Calculated properties

Crystal  Symmetry  System  Functional  Result
monoclinic Rb₃KTl₂I₆  #12  -  r²SCAN+rVV10  shortest K–I distance 3.51 Å; shortest Tl–I distance 3.51 Å; shortest Rb–I distance 3.62 Å
triclinic C₆H₁₂Cl₆N₈O₂P₆  #2  -  r²SCAN+rVV10 shifted to the HSE06 gap  long-wavelength index of refraction 1.72; high-frequency dielectric constant ε_∞ 2.95; real refractive index (589 nm) 1.74; long-wavelength Δn 0.026; optical birefringence at 589 nm 0.028; Abbe number 52
orthorhombic AgPtAuO₄  #74  -  r²SCAN  reflectance (λ = 450 nm) 33 %; reflectance (λ = 550 nm) 26 %; reflectance (λ = 633 nm) 25 %; reflectance (λ = 650 nm) 27 %
monoclinic NaSi₂BO₆  #15  -  r²SCAN  m*_DOS (electrons) 0.53 mₑ; CB effective density of states at 300 K 9.8e+18 cm^-3; energy distance from the lowest conduction band to the next 2.40 eV; m_h* 3.0 mₑ; DOS effective mass m*_DOS (holes) 3.0 mₑ; effective valence band density of states (300 K) 1.3e+20 cm^-3
Ca4AuSn8  Pmm2  119Sn Mössbauer spectrum  r²SCAN  average Mössbauer isomer shift (IS) referenced to CaSnO₃ or SnO₂ 2.32 mm/s
cubic ZrFe₄Sb  #216  -  r²SCAN  solar absorptance at zero transmittance 41 %; T_vis of a 10 nm film 15 %; average interband ε₂ between 800 and 2500 nm 42
hexagonal NaBaAs  #189  -  r²SCAN+rVV10  calculated bandgap 1.16 eV
Ti3FePd2Al3  P-62m  -  r²SCAN  absorptive part of the interband relative permittivity at 0.5 eV 36; absorptive part of the interband relative permittivity at 0.75 eV 37; absorptive part of the interband relative permittivity at 1 eV 36; absorptive part of the interband relative permittivity at 1.25 eV 29; absorptive part of the interband relative permittivity at 1.5 eV 28; absorptive part of the interband relative permittivity at 2 eV 22